{"formula": "gas-phase dissociation MeOH → CH3 + OH", "case": "parent molecule: methanol", "xc": "PBE0-D3(BJ)//ωB97X-D3(BJ)", "remark": "not checked against measurements", "bond dissociation energy at 0 K [eV]": 3.80}
{"formula": "gas-phase dissociation Sb(OMe) → Sb + OCH3", "xc": "PBE0-D3(BJ)//ωB97X-D3(BJ)", "remark": "not checked against measurements", "bond dissociation energy at 0 K [eV]": 2.38}
{"formula": "the gas-phase dissociation CuH(hfac) → CuH + hfac", "case": "hfac: hexafluoroacetylacetonato", "xc": "B2GP-PLYP-D3(BJ)//ωB97X-D3(BJ)", "remark": "not checked against measurements", "bond dissociation energy at 0 K [eV]": 2.39}
{"formula": "gas-phase B(GeH3)Cl2 fragmentation yielding BCl2 and GeH3", "xc": "B2GP-PLYP-D3(BJ)//ωB97X-D3(BJ)", "remark": "not checked against measurements", "bond dissociation energy at 0 K [eV]": 3.47}
{"formula": "unimolecular decomposition of GaFI(g) to GaF(g) and I(g)", "xc": "PBE0-D3(BJ)//ωB97X-D3(BJ)", "remark": "not checked against measurements", "bond dissociation energy at 0 K [eV]": 0.89}
{"formula": "gas-phase AlH2(OH) fragmentation yielding AlH2 and OH", "xc": "ωB97M-V//ωB97X-D3(BJ)", "remark": "not checked against measurements", "bond dissociation energy at 0 K [eV]": 5.59}
{"formula": "the gas-phase dissociation GeF3I → GeF2I + F", "xc": "ωB97M-V//ωB97X-D3(BJ)", "remark": "not checked against measurements", "bond dissociation energy at 0 K [eV]": 5.04}
{"formula": "unimolecular decomposition of WSF4(g) to WF4(g) and S(g)", "xc": "r2SCAN-D4//ωB97X-D3(BJ)", "remark": "not checked against measurements", "bond dissociation energy at 0 K [eV]": 5.33}
{"formula": "the gas-phase dissociation Ru(dmbd)(CO) → Ru(dmbd) + CO", "case": "dmbd: 2,3-dimethylbutadiene", "xc": "PBE0-D3(BJ)//ωB97X-D3(BJ)", "remark": "not checked against measurements", "bond dissociation energy at 0 K [eV]": 2.43}
{"formula": "gas-phase dissociation AlMe(SMe) → Al(SMe) + CH3", "xc": "ωB97M-V//ωB97X-D3(BJ)", "remark": "not checked against measurements", "bond dissociation energy at 0 K [eV]": 1.60}
{"formula": "unimolecular decomposition of Si2H5Cl(g) to Si2H5(g) and Cl(g)", "case": "parent molecule: chlorodisilane", "xc": "ωB97M-V//ωB97X-D3(BJ)", "remark": "not checked against measurements", "bond dissociation energy at 0 K [eV]": 4.58}
{"formula": "gas-phase dissociation Ga(C5Me5) → Ga + C5Me5", "xc": "B2GP-PLYP-D3(BJ)//ωB97X-D3(BJ)", "remark": "not checked against measurements", "bond dissociation energy at 0 K [eV]": 3.55}
{"formula": "the gas-phase dissociation FeI2(CO)3 → FeI(CO)3 + I", "xc": "r2SCAN-D4//ωB97X-D3(BJ)", "remark": "not checked against measurements; a ground state's spin is unsure", "bond dissociation energy at 0 K [eV]": 1.35}
{"formula": "gas-phase dissociation Ru(CO)3(NCMe) → Ru(CO)2(NCMe) + CO", "case": "NCMe: acetonitrile", "xc": "B2GP-PLYP-D3(BJ)//ωB97X-D3(BJ)", "remark": "not checked against measurements", "bond dissociation energy at 0 K [eV]": 1.75}
{"formula": "the gas-phase dissociation SiH2(NMe2)2 → SiH2(NMe2) + NMe2", "xc": "CCSD(T)//ωB97X-D3(BJ)", "remark": "not checked against measurements", "bond dissociation energy at 0 K [eV]": 4.01}
{"formula": "unimolecular decomposition of PtCl2(g) to PtCl(g) and Cl(g)", "xc": "r2SCAN-D4//ωB97X-D3(BJ)", "remark": "not checked against measurements", "bond dissociation energy at 0 K [eV]": 4.14}
{"formula": "gas-phase dissociation Ru(CO)3(py) → Ru(CO)2(py) + CO", "case": "py: pyridine", "xc": "r2SCAN-D4//ωB97X-D3(BJ)", "remark": "not checked against measurements", "bond dissociation energy at 0 K [eV]": 1.96}
{"formula": "gas-phase atomization of VI to V + I", "xc": "PBE0-D3(BJ)//ωB97X-D3(BJ)", "remark": "not checked against measurements; includes a large, rough spin-orbit shift; a ground state's spin is unsure", "bond dissociation energy at 0 K [eV]": 3.42}
{"formula": "gas-phase dissociation SiMeBr2 → SiBr2 + CH3", "xc": "CCSD(T)//ωB97X-D3(BJ)", "remark": "not checked against measurements", "bond dissociation energy at 0 K [eV]": 2.02}
{"formula": "gas-phase dissociation SiH2F(NsBu2) → SiHF(NsBu2) + H", "xc": "B2GP-PLYP-D3(BJ)//ωB97X-D3(BJ)", "remark": "not checked against measurements", "bond dissociation energy at 0 K [eV]": 3.95}
{"formula": "gas-phase SiCl(OSiH3) fragmentation yielding SiCl and SiH3O", "xc": "B2GP-PLYP-D3(BJ)//ωB97X-D3(BJ)", "remark": "not checked against measurements", "bond dissociation energy at 0 K [eV]": 5.53}
{"formula": "unimolecular decomposition of BrF5(g) to BrF4(g) and F(g)", "xc": "B2GP-PLYP-D3(BJ)//ωB97X-D3(BJ)", "remark": "not checked against measurements", "bond dissociation energy at 0 K [eV]": 2.30}
{"formula": "unimolecular decomposition of GaCl2Br(g) to GaClBr(g) and Cl(g)", "xc": "ωB97M-V//ωB97X-D3(BJ)", "remark": "not checked against measurements", "bond dissociation energy at 0 K [eV]": 4.07}
{"formula": "gas-phase dissociation InMe2I → InMeI + CH3", "xc": "ωB97M-V//ωB97X-D3(BJ)", "remark": "not checked against measurements", "bond dissociation energy at 0 K [eV]": 2.66}